Crystal, Space group, System, Functional, Remark, Result
Ni2PdS4, "Cmmm, #65", 3 GPa, HSE, -, atomic volume 15.0 Å³/atom
Ba2ZrPbO6, "I4/m, #87", -, PET-MAD-S 1.6 (machine-learned potential), without LO-TO splitting, highest phonon wavenumber at q = 0 (without LO–TO splitting) 731 cm-1
HgCd4STe4, "R3m, #160", -, rev-vdW-DF2, -, calculated bandgap energy 0.00 eV
AlGa3S4Te2, "Cm, #8", -, HSE, -, calculated bandgap energy 3.02 eV